Compound, Symmetry, System, Theory, Remark, Result
amorphous oxide of In and Zn in the atomic ratio 2:1, -, "O atom (neighbours Zn at 1.90 Å (which has 4 O), In at 2.10 Å (5 O), In at 2.15 Å (6 O)), quenched sample no. 2, free of defects, convolved with a 1 eV broadening function, energies calibrated on the observed peak of ZnO", LAK with a full core hole on r2SCAN geometries, such values missed their lab check; a learned potential made the glass, onset of the O K-edge absorption (where the cross-section reaches 0.25 Mb) 531.33 eV; centroid of the O K-edge absorption (over 528 to 548 eV) 537.91 eV; peak energy of the O K-edge absorption (1st of 2 peaks) 534.0 eV; peak energy of the O K-edge absorption (2nd of 2 peaks) 537.7 eV
near-interface N_O in an a-SiO2/a-InGaZnO4 stack, -, "2.5 Å from interface 1 in a-InGaZnO4, coordinated by 1 Ga, 1 In and 1 Zn", r2SCAN, one site in one model; shallow levels aren't counted; includes a wider rearrangement of the stack; a more oxidized form may be more stable; its depth differs with its charge, stable charge with the Fermi level at the VBM of amorphous InGaZnO4 5 e; stable charge with the Fermi level at the CBM of amorphous InGaZnO4 -1 e
BeTe (beryllium telluride), F-43m, "cleavage along the (111) plane, interlayer spacing 2.45 Å at the cut, Be termination on one face and Te on the other", r2SCAN, not checked against measurements; may depend on the slab's thickness, "relaxed work of separation (both faces together, in the 1×1 cell) 2.38 J/m²; rigid work of separation (both faces together, unrelaxed) 2.58 J/m²; rigid work of separation per broken bond 2.24 eV"
Si32C16O48H32 model of organosilicate glass (SiCOH) in which one bridge in four is CH2, -, "reaction Si-C + HBr → Si-Br + H-C of one molecule with one Si-C bond, at one 1.87 Å Si–C linkage selected for a low-energy final state, target Si bonded to 2 O and 2 C, leaving C to 2 H and 2 Si, with Si–C–X angles of 103°, 114° and 116°", PBE0-D3(BJ) on r2SCAN+rVV10 geometries, "barely checked against measurements; the glass is a bond-switching model; other bonds change too; probably about 0.2 eV too low, to judge by coupled cluster on molecules", transition-state energy (relative to the free gas and the empty glass) 2.89 eV; activation barrier (from the molecule's lowest state beside the bond) 3.34 eV
otherwise H-covered GaN(000-1), -, "reaction C2H5* + H* → C2H6(g) (recombinative desorption) at two neighbouring top atoms (N-C2H5 and N-H), H on three top atoms in four, 1.05 nm² cell", r2SCAN+rVV10, its electronic state is in doubt, zero-point correction to the activation barrier -0.29 eV
IrCl3 adsorbed on the Ir(111) surface precovered with 15.5 × 10^14 Zn atoms/cm², -, A = 1.03 nm², optB88-vdW//rev-vdW-DF2, the same calculation in rev-vdW-DF2 missed its lab check on clean surfaces; it may split as it lands, adsorption energy (negative if bound) -3.77 eV; change in adsorption energy from the clean surface (positive if weaker) 0.80 eV
wurtzite GaN with Sr on 4.17% of the cation sites and Hf on 4.17% of the cation sites, -, "stress-free, one quasi-random Ga44Sr2Hf2N48 cell, lowest unconstrained path found for polarization reversal in 48 formula units", r2SCAN, not checked against measurements, switching barrier 97.7 meV per formula unit
amorphous oxide of In and Ga in the atomic ratio 1:5, -, "O atom (bonded to 2 Ga; 3.91 Å from the defect) at an O vacancy holding one H (charge -1; as H on metal; the missing O was bonded to 1 In and 2 Ga; nearest metals Ga at 1.3 Å, Ga at 1.8 Å, In at 2.4 Å, Ga at 3.1 Å and Ga at 3.6 Å)", r2SCAN, "such values missed their lab check; a learned potential made the glass; the structure isn't a minimum in HSE06; it may ionize in a larger cell; metals trap two of the electrons, and in HSE06 such forms are almost never as stable as charge +1", quadrupole coupling C_Q of ¹⁷O 5.27 MHz; field-gradient asymmetry η 0.30
SiO2 on polar GaN surfaces, -, "N dangling bond (backed by three Ga) with S in place of the N (charge 0; 0.4 Å into the GaN from the interface at the N face (000-1) of GaN; nearest its centre are S at 0.0 Å, Ga at 2.2 Å and Ga at 2.2 Å) in a stack", PBEsol on HSE06 geometries, atoms' shifts narrowly missed their lab check; one small model of the interface, "initial-state Si 2p binding-energy shift caused by the defect (one atom 3.3 Å from the defect's centre, the lower in value of 2 sorts there) -0.05 eV; initial-state Si 2p binding-energy shift caused by the defect (one atom 3.3 Å from the defect's centre, the higher in value of 2 sorts there) 0.08 eV; initial-state N 1s binding-energy shift caused by the defect (mean over 3 atoms 3.3 Å from the defect's centre, the lower in value of 2 sorts there) -0.01 eV; initial-state N 1s binding-energy shift caused by the defect (one atom 3.3 Å from the defect's centre, the higher in value of 2 sorts there) 0.05 eV; initial-state O 1s binding-energy shift caused by the defect (one atom 3.4 Å from the defect's centre) 0.00 eV; initial-state N 1s binding-energy shift caused by the defect (one atom 3.4 Å from the defect's centre) 0.11 eV"
bixbyite diindium trioxide, Ia-3, "N incorporated on the O sublattice paired with Al incorporated on the In sublattice, charge +2, spin 1/2, on the In site with 6 O at a mean 2.19 Å, about C1 symmetry, nucleus: In with 5 O at 2.10 to 2.17 Å, 3.04 Å from the atom with the most spin", DD-PBE0 on HSE06 geometries, the isotropic part lacks core polarization, isotropic ¹¹⁵In hyperfine coupling a -20.4 MHz; axial ¹¹⁵In hyperfine coupling b (A∥ = a + 2b) 4.16 MHz
ZrN, Fm-3m, "Cd migration by the vacancy mechanism, on Zr's site, paired with a vacancy of Zr", r2SCAN, not checked against measurements; activation energies built on it missed their lab check, migration barrier (in all three dimensions) 4.02 eV; top of the highest hop in which the guest moves (above the lowest guest-vacancy pair) 1.20 eV
a 3-atom Ta cluster on α-cristobalite SiO2(101) with 2.4 OSiMe3 and 2.4 OH per nm², -, lowest heaped or upright form, r2SCAN+rVV10, an atom lies within the surface, shortest Ta-Ta distance within the cluster 2.45 Å; shortest distance to a surface H atom 1.95 Å; net Bader charge on the cluster 1.25 e; net Hirshfeld spin moment on the cluster 0.9 μB; adhesion energy against the free cluster frozen in this shape (positive if bound) 2.58 eV
perovskite-phase SrTiO3 with Na occupying 1 of the Sr sites and Nb occupying 1 of the Ti sites in 8 formula units, -, "single SQS, zero stress, space group Cm, pseudocubic a ≤ b ≤ c", PBEsol on r2SCAN+rVV10 geometries, not checked against measurements, mean Born effective charge of O along a -3.12 e; mean Born effective charge of O along b -3.15 e; mean Born effective charge of O along c -3.15 e
IrSi (iridium monosilicide), Pnma, "He diffusing interstitially, pathway passes through substitutional He on the Si site, with the Si atom kicked out", RPBE on rescaled r2SCAN geometries, "not checked against measurements; one hop wasn't confirmed by a DFT saddle, so a barrier may be higher", migration barrier for diffusion in three dimensions (without zero-point energy) 1.47 eV; migration barrier for diffusion in three dimensions (with zero-point energy from r2SCAN) 1.40 eV
antipolar orthorhombic (Pbca) Hf0.5Zr0.5O2 with Y on 6.25% of the cation sites and H on 3.12% of the anion sites, -, "stress-free, one quasi-random Hf15Zr15Y2O62H2 cell", LDA, not checked against measurements, calculated band gap (counting any defect levels) 3.9 eV
decomposition Al(C2H5)2Cl* → Al(C2H5)Cl* + C2H5* on θ-CuAl2(101) with Al/Cu termination, -, -, rev-vdW-DF2, this method puts whole depositions too far uphill, reaction energy (each species adsorbed separately) 0.02 eV
SiH2I2 adsorbed on Si-terminated NiSi2(111) precovered with 5.2 CH2CHCH2 per nm², -, 1.15 nm² cell, optB88-vdW//rev-vdW-DF2, the same calculation in rev-vdW-DF2 missed its lab check on clean surfaces; the surface itself rearranges; the layer has a lower arrangement that the search missed; the search may have missed a lower arrangement of the layer, adsorption energy (negative if bound) -0.72 eV; change in adsorption energy from the clean surface (positive if weaker) -0.07 eV
ferroelectric Pca2_1 HfO2(001) film sandwiched between Pt(110) electrodes under short-circuit conditions, -, "8 cation planes thick, fcc Pt strained to fit the film, abrupt single-domain model, polarization counted from cubic fluorite, polarized from bottom to top, with one O moved from the film's outermost layer into the electrode at the top interface, one per 79 Å², neutral cell, planes counted from the interface that the polarization points away from", r2SCAN+rVV10, not checked against measurements; the electrode is strained by up to 6.2%; an electrode reconstructed; the defect may be spread over several sites, mean cation Bader charge in cation plane 1 2.60 e; mean cation Bader charge in cation plane 2 2.65 e; mean cation Bader charge in cation plane 3 2.65 e; mean cation Bader charge in cation plane 4 2.65 e; mean cation Bader charge in cation plane 5 2.66 e; mean cation Bader charge in cation plane 6 2.66 e
the reaction chd* → cyclo[CH2CHCHCHCHCH]* + H* on Ru(0001) precovered with 0.6 cymene per nm², -, "1.59 nm² cell, chd: 1,3-cyclohexadiene, cymene: p-cymene", rev-vdW-DF2, this method missed its lab check on clean surfaces' barriers; the top lies below the separated reactants or products, activation barrier from the adsorbed reactant -0.04 eV
isolated In adatom at the B-type step (triangular microfacet) on Pt(111), -, -, transition-state theory on PBEsol, "the same calculation in r2SCAN+rVV10 missed its lab check on barriers; the prefactor is assumed, and may be tenfold off", rate per path of descending the step by exchange (25 °C) 0.014 s⁻¹; rate per path of descending the step by exchange (100 °C) 9.2 s⁻¹; rate per path of descending the step by exchange (250 °C) 15000 s⁻¹; rate per path of descending the step by exchange (400 °C) 890000 s⁻¹
InSb (F-43m) with B on 3.12% of the In sites (4.5×10²⁰ cm⁻³), -, "periodic array of neutral dopants, at the undoped r2SCAN+rVV10 lattice, no spin-orbit coupling", HSE06 on r2SCAN geometries, not checked against measurements, shift of the valence band edge on doping (aligned at the host's cores) -0.004 eV; spectral weight kept by the valence band edge 96 %; share of the valence band edge on B 0.3 %; shift of the conduction band edge on doping (aligned at the host's cores) -0.154 eV; spectral weight kept by the conduction band edge 91 %; share of the conduction band edge on B 2.7 %
layer of (100)-oriented o-Hf0.5Zr0.5O2 with an amorphous SiO2 underlayer, -, Si atom (bonded to 4 O at 1.58 to 1.78 Å; 2.6 Å from the defect's centre; 4.9 Å into the amorphous SiO2 from the interface) at an O vacancy (charge +2; 3.0 Å into the amorphous SiO2 from the interface) in a stack, HSE06 ΔSCF, atoms' shifts narrowly missed their lab check; one small model of the interface; the alloy is an ordered stand-in; the frozen core made Si's shifts 12% too large in test molecules, core-level Si 2p binding-energy shift (relative to the same atom without the defect) 2.15 eV
"thermal ALD of Ni on Ni(111) from NiCl2, then (CH3)2NNH2", -, "doses: 10 Pa for 2 s then 100 Pa for 10 s, with 5 s purges", a mean-field microkinetic model on r2SCAN+rVV10//rev-vdW-DF2 (worse than guessing on published processes), "this model missed its lab check; growth may be false or begin too cold, as the functionals may put it too far downhill; no growth of Ni", net Ni growth per cycle (400 °C) 0.11 atoms/nm²
amorphous oxide of In and Ga in the atomic ratio 2:1, -, "O atom (bonded to 1 In and 2 Ga; 2.90 Å from the defect) at an O vacancy holding one H (charge -1; as H on metal; the missing O was bonded to 1 In and 2 Ga; nearest metals Ga at 1.8 Å, Ga at 2.0 Å, In at 2.4 Å, Ga at 2.8 Å and In at 3.1 Å)", HSE06 on r2SCAN geometries, "such values missed their lab check; a learned potential made the glass; it may ionize in a larger cell; metals trap two of the electrons, and in HSE06 such forms are almost never as stable as charge +1", quadrupole coupling C_Q of ¹⁷O 5.31 MHz
HCHO* dissociation to HCO* + H* on CH2CHCHCH2/Mo(110) with 1.8 CH2CHCHCH2 species/nm², -, A = 1.12 nm², harmonic transition-state theory on rev-vdW-DF2, this method missed its lab check on clean surfaces' barriers; the layer has a lower arrangement that the search missed, "log10 of the forward rate constant in s⁻¹ (200 °C) 10.0; log10 of the forward rate constant in s⁻¹ (300 °C) 10.6; log10 of the forward rate constant in s⁻¹ (400 °C) 11.0; log10 of the backward rate constant in s⁻¹ (300 °C, per site at unit coverages) 4.6"
alpha-aluminum(III) oxide, -, "N incorporated on the O sublattice paired with Mg incorporated on the Al sublattice, charge -1, spin 1/2, about C1 symmetry, nucleus: Al with 1 N at 1.86 Å and 5 O at 1.86 to 2.01 Å, 1.86 Å from the atom with the most spin", r2SCAN on HSE06 geometries, the isotropic part lacks core polarization, isotropic ²⁷Al hyperfine coupling a -35.1 MHz; axial ²⁷Al hyperfine coupling b (A∥ = a + 2b) 0.44 MHz
the reaction HfNF3* → HfF3* + N* on Hf/N-terminated HfN(100), -, -, RPBE//rev-vdW-DF2, this method puts whole depositions too far uphill, reaction energy (each species adsorbed separately) 2.42 eV
amorphous In-Ga-Zn-O (In:Ga:Zn = 1:4:1), -, "O atom (bonded to 3 Ga; 3.14 Å from the defect) at an O vacancy holding one H (charge -1; as H on metal; the missing O was bonded to 1 In, 1 Ga and 1 Zn; nearest metals Ga at 1.7 Å, In at 2.0 Å, Zn at 2.2 Å, Ga at 3.2 Å and Ga at 3.7 Å)", r2SCAN, "not checked against measurements; a learned potential made the glass; metals trap two of the electrons, and in HSE06 such forms are almost never as stable as charge +1; without the cell's charged background, about 0.2 eV higher per unit of positive charge; with the core hole its sign may differ", initial-state O 1s binding-energy shift (relative to its element's mean in the defect-free film) -0.12 eV; initial-state O 1s binding-energy shift (relative to the same atom without the defect) 0.17 eV
clean m-HfO2(-111), -, "C atom (bonded to 2 C and 2 Co) of intact adsorbed dicobalt hexacarbonyl tert-butylacetylene, adsorbed at a surface density of 0.76 × 10¹⁴ per cm²", PBEsol ΔSCF on r2SCAN+rVV10 geometries, "not checked against measurements; at best metastable, as a reacted form is lower; less sure, as electrons probably drifted into a level that the hole pulls down", core-level C 1s binding-energy shift (relative to C bonded to 2 C and 2 Co in gaseous CCTBA) -1.22 eV
IrO2, P42/mnm, C trapped at a vacancy of Ir, r2SCAN, not checked against measurements, log10 of the vacancies per host atom needed to trap half of the C (100 °C) -72.5; log10 of the vacancies per host atom needed to trap half of the C (400 °C) -40.2; log10 of the vacancies per host atom needed to trap half of the C (800 °C) -25.1
alpha-tellurium(IV) oxide, P41212, Mn incorporated on the Te sublattice, DD-RSH-CAM, less sure for a partly filled d or f shell; the host's gap may be too wide; this method missed its lab check, transition level above valence band (-1/-2) 1.88 eV; transition level below conduction band (-1/-2) 3.09 eV
SiGe (F-43m) with Cd on 6.25% of the Ge sites (1.5×10²¹ cm⁻³), -, "ordered alloy, periodic array of neutral dopants, at the undoped r2SCAN lattice, no spin-orbit coupling", TASK on r2SCAN geometries, not checked against measurements, shift of the valence band edge on doping (aligned at the host's cores) 0.556 eV; spectral weight kept by the valence band edge 74 %; share of the valence band edge on Cd 12 %; shift of the conduction band edge on doping (aligned at the host's cores) 0.179 eV; spectral weight kept by the conduction band edge 95 %; share of the conduction band edge on Cd 2.6 %